Computed values

- CoCsP (space group P4/nmm): r2SCAN+rVV10 (remark: the magnetic order is undecided) highest magnetic moment on any atom 0.42 Bohr magnetons, Js 0.05 T, magnitude of the spin polarisation of the Fermi-level density of states 30 %, lowest energy among non-FM spin configurations, referenced to FM 0.0 meV per magnetic atom
- Ni(OH)3 (nickel(III) hydroxide) (space group R3c): r2SCAN+U+rVV10 highest magnetic moment on any atom 1.14 Bohr magnetons, Js 0.24 T, magnitude of the spin polarisation of the Fermi-level density of states 100 %
- CrNaAs (space group P4/nmm): DFT-r2SCAN highest magnetic moment on any atom 3.12 Bohr magnetons, Js 0.00 T, magnitude of the spin polarisation of the Fermi-level density of states 0.0 %, lowest energy among non-FM spin configurations, referenced to FM -121 meV per magnetic atom
- Co3MoTaSi (space group P6_3mc): DFT-r2SCAN highest magnetic moment on any atom 0.26 Bohr magnetons, Js 0.16 T, magnitude of the spin polarisation of the Fermi-level density of states 6 %, lowest energy among non-FM spin configurations, referenced to FM 1.3 meV per magnetic atom
- V2O3F (space group Pca2_1): r2SCAN+U+rVV10 highest magnetic moment on any atom 1.41 Bohr magnetons, Js 0.54 T, lowest energy among non-FM spin configurations, referenced to FM 9 meV per magnetic atom
- RuLuO4 (space group C2/c): DFT-r2SCAN highest magnetic moment on any atom 1.40 Bohr magnetons, Js 0.00 T, lowest energy among non-FM spin configurations, referenced to FM -47 meV per magnetic atom
- KLiWCl6 (space group Pmmm): r2SCAN+U highest magnetic moment on any atom 1.23 Bohr magnetons, Js 0.00 T, lowest energy among non-FM spin configurations, referenced to FM -43 meV per magnetic atom
- RuCoF6 (space group R-3): DFT-r2SCAN highest magnetic moment on any atom 2.64 Bohr magnetons, Js 0.00 T